Computed values

Task: estimate the r²SCAN+rVV10 result for CsNa2BiBr6 [R3].
Answer: electric field gradient Vzz at Cs 5.74 ×10²¹ V/m², EFG asymmetry (Cs) 0.00, abs(CQ) for Cs 0.476 MHz, highest NQR transition frequency for Cs 0.102 MHz, electric field gradient Vzz at Bi -4.35 ×10²¹ V/m² and EFG asymmetry (Bi) 0.00

Q: What does r²SCAN+U give for BaU4O10 [I4/mmm]?
A: The plasma energy is 0.97 eV, the √⟨v_F²⟩ is 1.59 ×10⁵ m/s, the product of electrical resistivity ρ and carrier mean free path λ is 87.4 ×10⁻¹⁶ Ω m², the ħω_p,min is 0.11 eV, the largest principal value of ωp is 1.18 eV and the figure of merit ρλ along the optimal transport axis is 58.5 ×10⁻¹⁶ Ω m².